gaseous Zr(SiMe3)(OMe)3⁻ (doublet, anion of: trimethoxo(trimethylsilyl)zirconium) was studied in ωB97X-D3(BJ) (remark: the ion is at best metastable), where its Zr-Si distance equals 2.753 Å, its shortest Zr-O distance (center to ligand) equals 2.000 Å, its longest Zr-O distance (center to ligand) equals 2.010 Å, its smallest O-Zr-O angle equals 105 degrees, its largest O-Zr-O angle equals 139 degrees and its smallest O-Zr-Si angle equals 89 degrees.